First-principles data

When Si on Ge's site next to a vacancy of O in rutile GeO2 in P42/mnm (charge +1, spin 1/2, about C2v symmetry, nucleus: O with 1 Si at 1.76 Å and 2 Ge at 1.91 to 1.98 Å, 3.37 Å from the atom with the most spin, mean of 4 alike) is calculated with HSE06 hybrid DFT (remark: this charge is never the stable one), the isotropic ¹⁷O hyperfine constant A_iso is -6.74 MHz, the anisotropic ¹⁷O hyperfine coupling constant b (A∥ = a + 2b) is -1.40 MHz, the ¹⁷O quadrupole coupling constant is 6.57 MHz, the EFG asymmetry parameter η is 0.20, the N↑ − N↓ in the atom's Voronoi cell is 0.013 electrons and the l = 0 projected spin population in the atom's PAW sphere is 0.001 electrons.
We ran PBEsol on HSE06 geometries on the H–Sc complex (H_i–Sc_Hf) in monoclinic hafnium dioxide in P21/c, #14 (charge -1, spin 1/2, about C1 symmetry, nucleus: O with 1 H at 0.99 Å, 1 Sc at 2.12 Å and 2 Hf at 2.19 to 2.21 Å, 2.19 Å from the atom with the most spin) (remark: this charge is never the stable one) and found that its isotropic ¹⁷O hyperfine constant A_iso is -29.4 MHz, its anisotropic ¹⁷O hyperfine coupling constant b (A∥ = a + 2b) is -7.61 MHz, its ¹⁷O quadrupole coupling constant is -5.69 MHz and its N↑ − N↓ in the atom's Voronoi cell is 0.044 electrons.
We ran PBEsol on HSE06 geometries on the Zn–N complex (Zn_Ga–N_O) in β-gallia (charge +3, spin 1/2, on the Ga site with 4 O at a mean 1.84 Å and the O site with 3 Ga at a mean 1.91 Å, about Cs symmetry, nucleus: O with 1 N at 1.36 Å and 2 Ga at 1.97 to 2.25 Å, 1.36 Å from the atom with the most spin, mean of 2 alike) and found that its isotropic ¹⁷O hyperfine constant A_iso is -7.42 MHz, its anisotropic ¹⁷O hyperfine coupling constant b (A∥ = a + 2b) is -21.7 MHz, its ¹⁷O quadrupole coupling constant is -10.7 MHz and its N↑ − N↓ in the atom's Voronoi cell is 0.123 electrons.
When F on O's site next to Sc on Hf's site in HfZrO4 in Pc (polar orthorhombic phase, Hf and Zr in alternate (001) planes, charge +1, spin 1/2, on the O site with 2 Hf and 1 Zr at a mean 2.11 Å, about C1 symmetry, nucleus: O with 2 Zr at 2.06 to 2.15 Å and 1 Hf at 2.13 Å, 2.68 Å from the atom with the most spin) is calculated with HSE06 hybrid DFT (remark: a lower, rearranged state exists), the isotropic ¹⁷O hyperfine constant A_iso is -5.49 MHz, the anisotropic ¹⁷O hyperfine coupling constant b (A∥ = a + 2b) is -6.56 MHz, the ¹⁷O quadrupole coupling constant is 0.93 MHz, the EFG asymmetry parameter η is 0.84, the N↑ − N↓ in the atom's Voronoi cell is 0.036 electrons and the l = 0 projected spin population in the atom's PAW sphere is 0.001 electrons.
We ran DD-PBE0 on HSE06 geometries on a Ni substitutional on Ti (Ni_Ti) in antiferrodistortive strontium titanium oxide (charge -2, spin 1, about C4h symmetry, nucleus: O with 1 Ti at 1.82 Å, 1 Ni at 2.04 Å and 4 Sr at 2.70 to 2.76 Å, 2.04 Å from the atom with the most spin, mean of 6 alike) (remark: some of the distortion may be the host's own) and found that its isotropic ¹⁷O hyperfine constant A_iso is -25.2 MHz, its anisotropic ¹⁷O hyperfine coupling constant b (A∥ = a + 2b) is -4.08 MHz, its ¹⁷O quadrupole coupling constant is -1.07 MHz and its N↑ − N↓ in the atom's Voronoi cell is 0.040 electrons.
We ran DD-PBE0 on HSE06 geometries on Pd on Zn's site in wurtzite ZnO in P63mc (charge +1, spin 3/2, about C3v symmetry, nucleus: O with 3 Zn at 2.01 Å and 1 Pd at 2.06 Å, 2.06 Å from the atom with the most spin) and found that its isotropic ¹⁷O hyperfine constant A_iso is -23.7 MHz, its anisotropic ¹⁷O hyperfine coupling constant b (A∥ = a + 2b) is -11.6 MHz, its ¹⁷O quadrupole coupling constant is -3.57 MHz and its N↑ − N↓ in the atom's Voronoi cell is 0.282 electrons.
We ran HSE06 hybrid DFT on the N–La complex (N_O–La_Zr) in zirconium orthosilicate in I41/amd, #141 (charge +1, spin 1/2, about C1 symmetry, nucleus: O with 1 Si at 1.60 Å and 2 Zr at 2.12 to 2.50 Å, 2.28 Å from the atom with the most spin) (remark: a lower, rearranged state exists) and found that its isotropic ¹⁷O hyperfine constant A_iso is -27.5 MHz, its anisotropic ¹⁷O hyperfine coupling constant b (A∥ = a + 2b) is -19.5 MHz, its ¹⁷O quadrupole coupling constant is 3.53 MHz, its EFG asymmetry parameter η is 0.54, its N↑ − N↓ in the atom's Voronoi cell is 0.110 electrons and its l = 0 projected spin population in the atom's PAW sphere is 0.004 electrons.
We ran DD-PBE0 on HSE06 geometries on a W substitutional on Sn (W_Sn) in rutile stannic oxide in P42/mnm, #136 (charge +1, spin 1/2, about D2h symmetry, nucleus: O with 3 Sn at 2.05 to 2.06 Å, 4.98 Å from the atom with the most spin, mean of 4 alike) (remark: sensitive to the k-mesh; rough, as it's sensitive to the k-mesh) and found that its isotropic ¹⁷O hyperfine constant A_iso is -0.79 MHz and its anisotropic ¹⁷O hyperfine coupling constant b (A∥ = a + 2b) is -0.56 MHz.
We ran DD-PBE0 on HSE06 geometries on a Fe substitutional on Y (Fe_Y) in cubic yttrium(III) oxide (charge +1, spin 2, on the Y site with 6 O at a mean 2.28 Å, about Ci symmetry, nucleus: O with 1 Fe at 1.94 Å and 3 Y at 2.37 to 2.43 Å, 1.94 Å from the atom with the most spin, mean of 2 alike) and found that its isotropic ¹⁷O hyperfine constant A_iso is -4.33 MHz, its anisotropic ¹⁷O hyperfine coupling constant b (A∥ = a + 2b) is 3.88 MHz, its ¹⁷O quadrupole coupling constant is -5.80 MHz and its N↑ − N↓ in the atom's Voronoi cell is -0.009 electrons.
When the Y–C complex (Y_Al–C_O) in α-aluminium oxide in R-3c, #167 (charge +3, spin 1/2, about C1 symmetry, nucleus: O with 1 C at 1.40 Å and 3 Al at 1.94 to 2.11 Å, 1.4 Å from the atom with the most spin) is calculated with DD-PBE0 on HSE06 geometries, the isotropic ¹⁷O hyperfine constant A_iso is -12.7 MHz, the anisotropic ¹⁷O hyperfine coupling constant b (A∥ = a + 2b) is -16.0 MHz, the ¹⁷O quadrupole coupling constant is -7.59 MHz and the N↑ − N↓ in the atom's Voronoi cell is 0.084 electrons.
When Ga on Mg's site next to Sc on Mg's site in MgO in Fm-3m (charge -1, spin 1/2, about C2v symmetry, nucleus: O with 4 Mg at 1.89 to 2.14 Å and 1 Sc at 2.15 Å, 2.15 Å from the atom with the most spin, mean of 2 alike) is calculated with r2SCAN on HSE06 geometries (remark: in a test radical the isotropic part was over 25% off the all-electron value), the isotropic ¹⁷O hyperfine constant A_iso is -6.01 MHz and the anisotropic ¹⁷O hyperfine coupling constant b (A∥ = a + 2b) is -3.26 MHz.
When the F–C complex (F_O–C_O) in monoclinic zirconium oxide (charge 0, spin 1/2, on the O site with 4 Zr at a mean 2.21 Å and the O site with 3 Zr at a mean 2.09 Å, about C1 symmetry, nucleus: O with 4 Zr at 2.14 to 2.30 Å, 2.75 Å from the atom with the most spin) is calculated with PBEsol on HSE06 geometries (remark: this charge is never the stable one), the isotropic ¹⁷O hyperfine constant A_iso is -10.6 MHz, the anisotropic ¹⁷O hyperfine coupling constant b (A∥ = a + 2b) is -7.03 MHz and the N↑ − N↓ in the atom's Voronoi cell is 0.048 electrons.
When the S–Mg complex (S_O–Mg_Si) in alpha-quartz silicon dioxide (charge +1, spin 1/2, about C1 symmetry, nucleus: O with 2 Si at 1.62 Å, 2.95 Å from the atom with the most spin) is calculated with r2SCAN on HSE06 geometries (remark: this charge is never the stable one; in a test radical the isotropic part was over 25% off the all-electron value), the isotropic ¹⁷O hyperfine constant A_iso is -10.8 MHz and the anisotropic ¹⁷O hyperfine coupling constant b (A∥ = a + 2b) is -3.07 MHz.
We ran PBEsol on HSE06 geometries on the O–O complex (O_P–O_P) in indium(III) phosphide (charge +1, spin 1/2, about Cs symmetry, nucleus: O with 4 In at 2.27 to 2.43 Å, part of the defect, 2.43 Å from the atom with the most spin) (remark: this charge is never the stable one) and found that its isotropic ¹⁷O hyperfine constant A_iso is -101 MHz, its anisotropic ¹⁷O hyperfine coupling constant b (A∥ = a + 2b) is -7.76 MHz, its ¹⁷O quadrupole coupling constant is 1.32 MHz and its N↑ − N↓ in the atom's Voronoi cell is 0.082 electrons.
We ran HSE06 hybrid DFT on a Sb substitutional on La (Sb_La) in hexagonal lanthanum(III) oxide (charge +1, spin 1/2, about C3v symmetry, nucleus: O with 1 Sb at 1.99 Å and 3 La at 2.44 to 2.45 Å, 1.99 Å from the atom with the most spin) (remark: this charge is never the stable one) and found that its isotropic ¹⁷O hyperfine constant A_iso is 5.18 MHz, its anisotropic ¹⁷O hyperfine coupling constant b (A∥ = a + 2b) is 0.24 MHz, its ¹⁷O quadrupole coupling constant is -4.16 MHz, its EFG asymmetry parameter η is 0.00, its N↑ − N↓ in the atom's Voronoi cell is -0.007 electrons and its l = 0 projected spin population in the atom's PAW sphere is -0.001 electrons.
When the Si–F complex (Si_Hf–F_O) in hafnium orthosilicate in I41/amd, #141 (charge 0, spin 1/2, about C1 symmetry, nucleus: O with 1 Si at 1.60 Å and 1 Hf at 2.15 Å, 2.45 Å from the atom with the most spin) is calculated with PBEsol on HSE06 geometries, the isotropic ¹⁷O hyperfine constant A_iso is -84.8 MHz, the anisotropic ¹⁷O hyperfine coupling constant b (A∥ = a + 2b) is -8.10 MHz, the ¹⁷O quadrupole coupling constant is 2.44 MHz and the N↑ − N↓ in the atom's Voronoi cell is 0.069 electrons.